When AuSn (P63/mmc) is measured, a = 4.314, c = 5.512 Å (NiAs type) and the density is 11700 kg/m³ (δ). Within DFT-PBE, delta-AuSn [P6_3/mmc] is found to have an a-axis lattice constant of 4.414 Å, a lattice parameter c of 5.659 Å, a theoretical density of 10.98 g/cc, a mean NN distance of 2.872 Å, a shortest Sn–X distance (X in the first shell) of 2.915 Å and a largest Sn–ligand distance in the first coordination shell of 2.915 Å.
Sr2RuSnO6 [I4/m] (-1.6% uniaxial strain along [001]) was studied in DFT-PBEsol, where its a-axis lattice constant equals 5.616 Å, its lattice parameter c equals 7.987 Å, its theoretical density equals 6.474 g/cc, its mean NN distance equals 2.099 Å, its shortest Sn–X distance (X in the first shell) equals 2.041 Å and its largest Sn–ligand distance in the first coordination shell equals 2.055 Å.
orthorhombic HfTi7Si8 [Pmmm] (uniaxially strained by +1.6% along [010]) was studied in DFT-PBEsol, where its a-axis lattice constant equals 3.621 Å, its cell parameter along the b axis equals 7.736 Å, its lattice parameter c equals 8.302 Å, its theoretical density equals 5.272 g/cc, its mean NN distance equals 2.639 Å and its shortest Si–X distance (X in the first shell) equals 2.602 Å.
Within DFT-PBEsol, MnFe [Pm-3m] (+1.5% uniaxial strain along [111]) is found to have an a-axis lattice constant of 2.780 Å, a theoretical density of 8.565 g/cc, a mean NN distance of 2.398 Å, a shortest Fe–X distance (X in the first shell) of 2.398 Å, a largest Fe–ligand distance in the first coordination shell of 2.437 Å and a mean transverse strain ε_trans of -0.335 %.
Within DFT (r2SCAN), rhombohedral PbCdSeTe [R3m] (P = 6 GPa) is found to have an a-axis lattice constant of 4.206 Å, a lattice parameter c of 20.51 Å, a theoretical density of 8.343 g/cc, a mean NN distance of 2.897 Å, a shortest Se–X distance (X in the first shell) of 2.812 Å and a largest Se–ligand distance in the first coordination shell of 3.004 Å.
monoclinic Cd3STe2 [Cm] (P = 2 GPa) was studied in DFT (r2SCAN), where its a-axis lattice constant equals 19.14 Å, its cell parameter along the b axis equals 4.425 Å, its lattice parameter c equals 8.878 Å, its theoretical density equals 5.671 g/cc, its mean NN distance equals 2.636 Å and its shortest S–X distance (X in the first shell) equals 2.524 Å.
rhombohedral In3Ga2P3As2 [R3m] (P = 2 GPa) was studied in DFT-PBEsol, where its a-axis lattice constant equals 4.053 Å, its lattice parameter c equals 49.87 Å, its theoretical density equals 5.103 g/cc, its mean NN distance equals 2.466 Å, its shortest In–X distance (X in the first shell) equals 2.502 Å and its largest In–ligand distance in the first coordination shell equals 2.547 Å.
tetragonal SrSc2PbO6 [P4/mmm] was studied in DFT-PBEsol, where its a-axis lattice constant equals 4.085 Å, its lattice parameter c equals 8.193 Å, its theoretical density equals 5.837 g/cc, its mean NN distance equals 2.208 Å, its shortest Pb–X distance (X in the first shell) equals 2.889 Å and its largest Pb–ligand distance in the first coordination shell equals 2.953 Å.
Within DFT-PBEsol, orthorhombic Si3Ge2Sn [Imm2] (uniaxially strained by -2.4% along [100]) is found to have an a-axis lattice constant of 4.034 Å, a cell parameter along the b axis of 3.933 Å, a lattice parameter c of 17.27 Å, a theoretical density of 4.221 g/cc, a mean NN distance of 2.422 Å and a shortest Si–X distance (X in the first shell) of 2.387 Å.
Si7C4Ge3 [R3m] (at 1.5 GPa) was studied in rev-vdW-DF2, where its a-axis lattice constant equals 3.037 Å, its lattice parameter c equals 73.93 Å, its theoretical density equals 3.902 g/cc, its mean NN distance equals 2.084 Å, its shortest Si–X distance (X in the first shell) equals 1.841 Å and its largest Si–ligand distance in the first coordination shell equals 2.722 Å.
Na2Ag2SeTe [P4mm] was studied in DFT-PBEsol, where its a-axis lattice constant equals 4.344 Å, its lattice parameter c equals 7.298 Å, its theoretical density equals 5.646 g/cc and its mean NN distance equals 2.882 Å.
Within DFT-PBEsol, cubic Zr4CN3 [Pm-3m] is found to have an a-axis lattice constant of 4.584 Å, a theoretical density of 7.224 g/cc, a mean NN distance of 2.292 Å, a shortest N–X distance (X in the first shell) of 2.292 Å and a largest N–ligand distance in the first coordination shell of 2.292 Å.